- CsHF (C2/m), at 4.5 GPa: SOGGA ε<sub>s</sub> 5.9
- Na3LiCl4 (Imm2): PBEsol ε<sub>s</sub> 6.3
- monoclinic BaLaBS<sub>4</sub> (C2/m, No. 12): PBEsol ε<sub>s</sub> 14.0
- hexagonal InGaO<sub>3</sub> (P6<sub>3</sub>/mmc, No. 194): r2SCAN ε<sub>s</sub> 11.8
- monoclinic ZnCd<sub>2</sub>C<sub>3</sub>N<sub>6</sub> (C2/m, No. 12), (010) plane strained biaxially by -1%: r²SCAN+D3(BJ)-ATM ε<sub>s</sub> 12.0
- Mg4GeSe5 (I4/m), +1.5% biaxial strain in the (001) plane, other dimensions held: PBEsol ε<sub>s</sub> 65.7
- rhombohedral NaLaTe<sub>2</sub> (R-3m, No. 166): PBEsol ε<sub>s</sub> 15.3
- monoclinic Ba<sub>2</sub>Ag<sub>5</sub>YSe<sub>5</sub>S (Cm, No. 8): r2SCAN ε<sub>s</sub> 15.0